Calculations on CaAl2O4 (space group P21/m) (+1.2% uniaxial strain along [100]) with r2SCAN-L yield a strain energy E$_s$ of 1.576 meV per atom and a tension-positive uniaxial stress of 4.638 GPa.
With r²SCAN, we obtain for AgAuAl$_2$O$_4$ (space group P$\bar{6}$m2) (+2% [0001] uniaxial strain) a strain energy E$_s$ of 6.167 meV per atom and a tension-positive uniaxial stress of 8.969 GPa.
Calculations on PbSnSSe (space group R3m) (biaxial ε$_∥$ = +1.6%, (0001) plane) with SOGGA yield a strain energy E$_s$ of 3.006 meV per atom and an average in-plane stress (tensile positive) of 1.192 GPa.
With r²SCAN, we obtain for LiLuC$_2$O$_6$ (space group R$\bar{3}$) (+2.4% axial strain along [0001] at fixed cross-section) a strain energy E$_s$ of 1.694 meV per atom and a tension-positive uniaxial stress of 2.122 GPa.
With r²SCAN, we obtain for Sc3AlN4 (space group Pm-3m) (-2.25% uniaxial strain along [001], other dimensions held) a strain energy E$_s$ of 8.121 meV per atom and a tension-positive uniaxial stress of -10.68 GPa.
With PET-OMat-S (machine-learned potential), we obtain for GaAl$_4$N$_2$P$_3$ (space group I$\bar{4}$m2) (biaxial ε$_∥$ = -3.6%, (001) plane) a strain energy E$_s$ of 20.48 meV per atom and an average in-plane stress (tensile positive) of -6.069 GPa.
With GGA-PBEsol, we obtain for B-V$_2$O$_5$ (space group C2/c) (+4.5% (010) biaxial strain, out-of-plane dimension fixed) a strain energy E$_s$ of 38.67 meV per atom and an average in-plane stress (tensile positive) of 12.04 GPa.
With r2SCAN+D3(BJ), we obtain for Bi$_3$SbSe$_2$Te$_4$ (space group R3m) (-1.5% [1$\bar{1}$00] uniaxial strain) a strain energy E$_s$ of 1.280 meV per atom and a tension-positive uniaxial stress of -0.840 GPa.
Calculations on AgHg$_2$GaTe$_4$ (space group I$\bar{4}$2m) (biaxial ε$_∥$ = +1.2%, (001) plane) with r2SCAN+D3(BJ)-ATM+SOC yield a strain energy E$_s$ of 1.176 meV per atom and an average in-plane stress (tensile positive) of 0.483 GPa.
With DFT-LDA, we obtain for CaSn$_2$ (space group P$\bar{3}$m1) (+4.5% axial strain along [11$\bar{2}$0] at fixed cross-section) (remark: doubtful) a strain energy E$_s$ of 12.62 meV per atom.
With PET-OMAD-S (machine-learned potential), we obtain for Zr$_4$CN (space group Cmmm) (biaxial ε$_∥$ = -2%, (010) plane) a strain energy E$_s$ of 16.22 meV per atom and an average in-plane stress (tensile positive) of -8.098 GPa.
With GGA-PBEsol, we obtain for InAlPAs (space group P3m1) (-4.5% uniaxial strain along [1-100], other dimensions held) a strain energy E$_s$ of 19.22 meV per atom and a tension-positive uniaxial stress of -5.680 GPa.
With PET-OMAD-S (machine-learned potential), we obtain for MgO (+1.6% [110] uniaxial strain) a strain energy E$_s$ of 2.277 meV per atom and a tension-positive uniaxial stress of 4.810 GPa.
With WC, we obtain for AuBiS$_2$ (space group R$\bar{3}$m) (biaxial ε$_∥$ = -0.75%, (0001) plane) a strain energy E$_s$ of 0.469 meV per atom and an average in-plane stress (tensile positive) of -0.343 GPa.
With MACE-MPA-0 (machine-learned potential), we obtain for Ti$_3$MoIr$_2$ (space group Cmmm) (biaxial ε$_∥$ = +1%, (001) plane) a strain energy E$_s$ of 2.783 meV per atom and an average in-plane stress (tensile positive) of 2.931 GPa.
Calculations on ZrRhBi (space group F-43m) (-1% biaxial strain in the (001) plane) with GGA-PBEsol yield a strain energy E$_s$ of 3.069 meV per atom and an average in-plane stress (tensile positive) of -2.311 GPa.
Calculations on AgIn$_3$Sb$_2$Te$_2$ (space group P$\bar{4}$m2) (biaxial ε$_∥$ = +3%, (001) plane) with PET-OMAD-S+D3(BJ) (machine-learned potential) yield a strain energy E$_s$ of 7.452 meV per atom and an average in-plane stress (tensile positive) of 1.088 GPa.
Calculations on ordered In$_{0.5}$Al$_{0.5}$N (space group R3m) (+1.6% (10$\bar{1}$0) biaxial strain, out-of-plane dimension fixed) with PET-OMat-S (machine-learned potential) yield a strain energy E$_s$ of 7.557 meV per atom and an average in-plane stress (tensile positive) of 5.539 GPa.
Calculations on SrPdF6 (space group Fm-3m) (+1% biaxial strain in the (001) plane) with r²SCAN yield a strain energy E$_s$ of 1.685 meV per atom and an average in-plane stress (tensile positive) of 1.306 GPa.
With DFT-LDA, we obtain for stannite-type Cu$_2$ZnSnSe$_4$ (biaxial ε$_∥$ = +1%, (110) plane) a strain energy E$_s$ of 1.546 meV per atom and an average in-plane stress (tensile positive) of 1.187 GPa.
Calculations on GeSi3 (space group Pmmn) (-1.5% biaxial strain in the (001) plane) with r²SCAN yield a strain energy E$_s$ of 5.314 meV per atom and an average in-plane stress (tensile positive) of -2.750 GPa.
With GGA-PBEsol, we obtain for Ga5Al3Sb4As4 (space group Amm2) (+1.5% uniaxial strain along [100]) a strain energy E$_s$ of 1.625 meV per atom and a tension-positive uniaxial stress of 1.340 GPa.
Calculations on SnGe$_4$Se$_4$Te (space group R3m) (+1.5% (0001) biaxial strain, out-of-plane dimension fixed) with SevenNet-l3i5 (machine-learned potential) yield a strain energy E$_s$ of 3.657 meV per atom and an average in-plane stress (tensile positive) of 1.474 GPa.
Calculations on Al4PAsSb2 (space group R3m) (+1.2% shear strain between [1-100] and [11-20]) with SOGGA11 yield a strain energy E$_s$ of 0.323 meV per atom and a σ$_{shear}$ of 0.377 GPa.